crystal  space group  system  theory  remark  result
low-density amorphous structure of InGaZnO4 at 5.24 grams per cubic centimetre  -  Ga atom (bonded to 4 O; 3.53 Å from the defect) at an O vacancy (charge +2; the missing O was bonded to 1 Ga and 2 Zn; nearest metals Zn at 1.9 Å, Zn at 2.0 Å, Ga at 2.2 Å, Zn at 3.3 Å and Ga at 3.5 Å)  r²SCAN  such values missed their lab check; a learned potential made the glass; the sign means little, as η is near 1  ⁷¹Ga quadrupolar coupling constant C_Q -20.5 MHz; asymmetry parameter of the nuclear quadrupole interaction 0.91
alpha-quartz SiO2  P3221  Zr on Si's site next to interstitial H, charge -1, atom: O with 1 Si at 1.63 Å and 1 Zr at 2.00 Å, 2.0 Å from the defect  PBEsol ΔSCF on r2SCAN geometries  such values missed their lab check  O 1s core-level shift (CLS) referenced to the ideal bulk crystal -3.04 eV